DFT results

Fe2Co, (010)-oriented film, thickness ≈ 8 Å, indexed as {110} in the underlying cubic cell, Ru substituted for the outermost Fe by GGA-PBEsol → mean NN distance 2.404 Å, height difference Δz between the highest and lowest atoms 7.163 Å, dNN between a substituted site and the rest of the film 2.426 Å
Rb2Pd3Se4 [Fddd], (010) surface, 5.7 Å film by r²SCAN (remark: doubtful: the gap is so narrow that the bands may be crossed or inverted) → computed direct band gap 0.138 eV
Hf4N3 [I4/mmm, #139], (1 0 0) face, slab thickness = 6.7 Å by GGA-PBEsol → surface energy γ 1.78 J/m²
Si3C [R3m, #160], (11-20) face, slab thickness = 8.2 Å by GGA-PBEsol → mean NN distance 1.996 Å, film thickness (nucleus to nucleus) 8.004 Å, minimum distance between any two atoms 1.825 Å
Ir4Pt2CoNiSi8 [Cm] by LDA → DOS near EF (about ±0.4 eV) 0.226 states/eV per atom, ΔH_mix relative to Ir2PtNiSi4 (Pm) and Ir2PtCoSi4 (Pm) -8.989 meV per atom
Al3PAs2 [P3m1], neutral Li interstitial, 24-atom cell by r²SCAN+D3(BJ) → computed maximum bandgap in the neighbourhood of the Fermi energy 1.652 eV, computed E_LUMO − E_HOMO 0.000 eV
B20 PtAl, (0 0 1) face, slab thickness = 9.8 Å by GGA-PBEsol → E_vac − EF 4.62 eV
ordered BiSbSe1.5Te1.5 [C2/m, #12], freestanding sheet, 1 monolayer by PBEsol+D3 (remark: doubtful: it includes the strain energy of another functional's geometry) → formation enthalpy -0.16 eV/atom
ordered Sn0.5Ge0.5S1.25Se0.75, freestanding sheet by HSE06 (remark: doubtful) → electron affinity (EA) 5.24 eV
ordered Sn0.25Si0.5Ge0.25O2 [C2, #5] by MACE-MPA-0 (machine-learned potential) → shear modulus (VRH average) 24.59 GPa, VRH Young's modulus 50.40 GPa, highest Γ-point phonon frequency of the simulation cell 1042 cm-1
orthorhombic NiGe [Pnma], (100) surface, 8.0 Å film by LDA → DOS near EF (about ±0.2 eV) 0.563 states/eV per atom
VMoO5 [P4/n], sheet, 1 layer by rVV10 → electron affinity (EA) 5.82 eV
CaCd2As2 [P-3m1, #164], (11-20) face, slab thickness = 8.7 Å by WC → E_vac − E_VBM 4.18 eV
ordered ZnZr0.5Ti0.5O3 [C2/m, #12] by r²SCAN+D3(BJ) → harmonic mean of the directional hole effective masses 0.922 m0
cubic lead difluoride, Ag_Pb, substituted fraction x = 1/8 by r²SCAN (remark: doubtful: it includes the strain energy of another functional's geometry) → substitution energy 4.65 eV
ordered GaSb0.75P0.25 [P-43m, #215] by MACE-MPA-0 (machine-learned potential) → ΔH_mix relative to GaP (F-43m) and GaSb (F-43m) 28.06 meV per atom